Calculated properties

According to RPBE on rescaled r2SCAN geometries, hydrogen trapped by the molybdenum vacancy in MoSi₂ (molybdenum disilicide) (space group I4/mmm) (remark: not checked against measurements) has a log10 of the vacancies per host atom needed to trap half of the H (100 °C) of -8.7, a log10 of the vacancies per host atom needed to trap half of the H (400 °C) of -5.1 and a log10 of the vacancies per host atom needed to trap half of the H (800 °C) of -3.5.